DFT results

Compound  Space group  Case  Theory  Remark  Result
MnFeZn4  P4/mmm  +1.6% uniaxial strain along [100]  PBEsol  -  volume 12.8 Å³/atom
ZnIn2  I4/mcm  -  r²SCAN  without LO-TO splitting  top optical phonon 155 cm-1
half-Heusler ZrPdGe  F-43m  -  v2-sregTM  -  hole mass (harmonic mean over directions) 0.514 m_e
Cu2IrZn  P4/mmm  -  PBEsol+SOC  -  density of states within about 0.2 eV of the Fermi level 0.487 states/eV per atom
CaLaAg2  Fm-3m  -  HSE06  -  volume 27.1 Å³/atom
MgAs4  P21/c  -  PBEsol  -  elastic Debye temperature 278.1 K
InGa2Al3N6  P3m1  -  r²SCAN  -  volume 11.5 Å³/atom
LiNbIrTl  F-43m  -  PET-MAD-S 1.6+D3(BJ) (machine-learned potential)  -  lowest optical phonon at the zone centre (negative if imaginary) 150.7 cm⁻¹; mean lattice thermal conductivity at 300 K 3.383 W/(m K); mean lattice thermal conductivity at 300 K with a single isotope of each element 3.397 W/(m K)
ScAlN2  P-4m2  ε_biax = -1% in the (110) plane  r²SCAN  -  calculated band gap 2.48 eV
Cu2GaZn3  P-4m2  -  MACE-MPA-0 (machine-learned potential)  -  shear modulus (Hill average) 12.39 GPa; Young's modulus (Hill average) 35.12 GPa; elastic constant C11 89.03 GPa; elastic constant C12 56.01 GPa; elastic constant C13 66.47 GPa; elastic constant C33 80.81 GPa
Ag2HgSiS2Se2  Fmm2  -  HSE06  -  volume 24.3 Å³/atom
PtCu3  Pm-3m  -  r²SCAN  -  elastic constant C44 92.04 GPa; Poisson's ratio (Hill average) 0.352; longitudinal speed of sound in a polycrystal 4.639 km/s; transverse speed of sound in a polycrystal 2.218 km/s; elastic Debye temperature 319.7 K